r2SCAN gives Sr2YPdO6 (space group #14) an elastic constant C11 of 211 GPa, an elastic constant C12 of 123 GPa, an elastic constant C13 of 100 GPa, an elastic constant C22 of 210 GPa, an elastic constant C23 of 84.9 GPa and an elastic constant C33 of 250 GPa.
r2SCAN predicts that NbAgGa2 (space group #123) has an elastic constant C11 of 213 GPa, an elastic constant C12 of 104 GPa, an elastic constant C13 of 99.5 GPa, an elastic constant C33 of 214 GPa, an elastic constant C44 of 59.1 GPa and an elastic constant C66 of 92.9 GPa.